{"compound": "(111) face of TiN with a full O adlayer, one-third H-capped, occupying the positions of the missing next N layer", "system": "F atom (bonded to Ti of the surface) of reacted ClF3 (split into Cl (on Ti), 2 × F (on Ti) and HF (with H from the slab, with no bond to the surface)), coverage 1.08 per nm²", "method": "r2SCAN on r2SCAN+rVV10 geometries", "remark": "an idealized termination; other products may be lower", "atoms-in-molecules (AIM) charge on F in the ground state [e]": -0.61, "final-state partial charge on F from Bader analysis, including the charge of the core hole [e]": 0.02, "screening electrons gained by the adsorbate with the core hole (Bader count, which overstates charge transfer)": 0.43}
{"compound": "hydroxylated monoclinic HfO2 (-111) facet with 2.3 terminal OH and 2.3 μ-OH groups per nm²", "system": "F atom (bonded to B) of intact adsorbed BF3, coverage 0.76 per nm²", "method": "r2SCAN on r2SCAN+rVV10 geometries", "atoms-in-molecules (AIM) charge on F in the ground state [e]": -0.84, "final-state partial charge on F from Bader analysis, including the charge of the core hole [e]": 0.00, "screening electrons gained by the adsorbate with the core hole (Bader count, which overstates charge transfer)": 0.14}